When SiH3Cl* → SiH2Cl* + H* on Cl-precovered, Si-terminated Mo3Si(110) (8.9 Cl/nm²) (slab area 1.35 × 10⁻¹⁴ cm² per cell) is calculated with rev-vdW-DF2 (remark: this method missed its lab check on clean surfaces' barriers; the saddle has no imaginary mode on a rigid slab; the layer rearranges into a higher form than its reference, and a lower one may exist; DFT didn't follow the whole path), the activation barrier from the adsorbed reactant is 1.10 eV, the reverse activation barrier from the separately adsorbed products is 0.42 eV and the energy of the transition state relative to the gas-phase reactant is 0.87 eV.